Calculations on the (112̄0) surface plane of trigonal HfNbCrN₃ (P3m1) (film thickness 6.3 Å) with DFT (PBE) (remark: doubtful) yield an electronic density of states near the Fermi level (within about 0.2 eV) of 0.724 states/eV per atom.

Calculations on Bi substituting for Ge (Bi(Ge)) in trigonal Si₂CGe (P3m1) (1 of 9 replaced) with DFT-LDA (remark: doubtful: it includes the strain energy of another functional's geometry) yield a substitution energy of 2.5 eV.